DFT results

Task: estimate the PBEsol result for AgAuAl2O4 in P-6m2 (at 5 GPa).
Answer: computed electronic band gap 0.58 eV

Task: estimate the rSCAN result for Li7O2Cl3 in I4/mmm, no. 139 (at 6 GPa).
Answer: mean atomic volume 11.2 A^3/atom

Q: What does HSE06+D3(BJ) give for Zr2Sn3S7Se3 in P3m1, no. 156?
A: The computed lowest direct band-gap energy E_dir is 1.867 eV and the hole effective mass mh* harmonically averaged over directions is 0.335 m_e.

Task: estimate the r2SCAN+SOC result for InAl3SbAs3 in P3m1 (+1.5% biaxial strain in the (10-10) plane).
Answer: E(ε) − E(0) 4.784 meV per atom and mean in-plane normal stress in the tension-positive convention 1.949 GPa